DFT results

When PuBr$_{2}$ (P6$_{3}$mc, no. 186) is calculated with r2SCAN+rVV10, the site-projected magnetic moment of Pu is 5.24 Bohr magnetons.
When C4H12CuN10O8 (P21/c) is calculated with r2SCAN+rVV10, the site-projected magnetic moment of Cu is 0.63 Bohr magnetons.
We ran r²SCAN on NiY$_{2}$Ge$_{2}$ (C2/m, no. 12) and found that its site-projected magnetic moment of Ni is 0.04 Bohr magnetons.
We ran r2SCAN+U on MnNiZnF$_{6}$ (P$\bar{3}$1c, no. 163) and found that its site-projected magnetic moment of Ni is -1.74 Bohr magnetons and its site-projected magnetic moment of Mn is 4.30 Bohr magnetons.
We ran r2SCAN+U on CrCu$_{4}$Li$_{3}$O$_{8}$ (C2/m, no. 12) and found that its site-projected magnetic moment of Cr is 1.98 Bohr magnetons.
When Eu2YbNbO6 (P21/c) is calculated with r²SCAN, the site-projected magnetic moment of Eu is 6.53 Bohr magnetons, the site-projected magnetic moment of Yb is -0.56 Bohr magnetons and the site-projected magnetic moment of Nb is 0.05 Bohr magnetons.
We ran r2SCAN+rVV10 on ZrCl (P-3m1) and found that its site-projected magnetic moment of Zr is 0.07 Bohr magnetons.
When Mn$_{2}$VNb (Fm$\bar{3}$m, no. 225) is calculated with r²SCAN, the site-projected magnetic moment of Nb is -0.92 Bohr magnetons, the site-projected magnetic moment of V is -2.10 Bohr magnetons and the site-projected magnetic moment of Mn is 2.55 Bohr magnetons.
When LaCa$_{4}$Sr (P4/mmm, no. 123) is calculated with r²SCAN, the site-projected magnetic moment of Sr is 0.05 Bohr magnetons and the site-projected magnetic moment of La is 0.61 Bohr magnetons.
We ran r²SCAN on IrNi$_{3}$Sr$_{2}$Sb$_{4}$ (P$\bar{4}$m2, no. 115) and found that its site-projected magnetic moment of Ir is 0.05 Bohr magnetons.
We ran r²SCAN on RhIr2Pt6 (Fmmm) and found that its site-projected magnetic moment of Rh is 0.82 Bohr magnetons and its site-projected magnetic moment of Ir is 0.56 Bohr magnetons.
When NpCa$_{2}$Cs$_{2}$O$_{6}$ (C2/m, no. 12) is calculated with r²SCAN, the site-projected magnetic moment of Np is 1.04 Bohr magnetons.
We ran r²SCAN on Os$_{2}$GdGeSi (I4mm, no. 107) and found that its site-projected magnetic moment of Gd is 7.10 Bohr magnetons.
We ran r2SCAN+rVV10 on PaInNaBr$_{6}$ (P$\bar{3}$1c, no. 163) and found that its site-projected magnetic moment of Pa is 0.97 Bohr magnetons.
When NbHfSc$_{14}$ (Amm2, no. 38) is calculated with r²SCAN, the site-projected magnetic moment of Nb is -0.35 Bohr magnetons.
We ran r²SCAN on CoNi2Cu (R-3m) and found that its site-projected magnetic moment of Co is 2.00 Bohr magnetons and its site-projected magnetic moment of Ni is 0.71 Bohr magnetons.
When Ni$_{6}$FeV$_{2}$ (C2/m, no. 12) is calculated with r²SCAN, the site-projected magnetic moment of V is -0.77 Bohr magnetons and the site-projected magnetic moment of Fe is 2.48 Bohr magnetons.
When Rb2CaNpO6 (Fm-3m) is calculated with r²SCAN, the site-projected magnetic moment of O is 0.16 Bohr magnetons.
When NiRhCm$_{2}$O$_{6}$ (P2$_{1}$/c, no. 14) is calculated with r2SCAN+U, the site-projected magnetic moment of Ni is 1.65 Bohr magnetons, the site-projected magnetic moment of Rh is -0.30 Bohr magnetons and the μ$_{Cm}$ is 6.30 Bohr magnetons.
When AlIrCoNb (F$\bar{4}$3m, no. 216) is calculated with r²SCAN, the site-projected magnetic moment of Nb is 0.13 Bohr magnetons, the site-projected magnetic moment of Co is 1.73 Bohr magnetons and the site-projected magnetic moment of Ir is 0.20 Bohr magnetons.
We ran r²SCAN on Co2Rh2IrPt2 (C2/m) and found that its site-projected magnetic moment of Co is 2.20 Bohr magnetons, its site-projected magnetic moment of Rh is 0.58 Bohr magnetons, its site-projected magnetic moment of Ir is 0.56 Bohr magnetons and its site-projected magnetic moment of Pt is 0.20 Bohr magnetons.
We ran r²SCAN on IrCo$_{2}$ (P6/mmm, no. 191) and found that its site-projected magnetic moment of Co is 2.09 Bohr magnetons and its site-projected magnetic moment of Ir is 0.76 Bohr magnetons.
When MnCa$_{2}$BaCl$_{8}$ (P2/m, no. 10) is calculated with r2SCAN+U+rVV10, the site-projected magnetic moment of Mn is 4.51 Bohr magnetons.
We ran r²SCAN on WV$_{2}$ (P$\bar{3}$m1, no. 164) and found that its site-projected magnetic moment of V is 0.18 Bohr magnetons and its site-projected magnetic moment of W is -0.04 Bohr magnetons.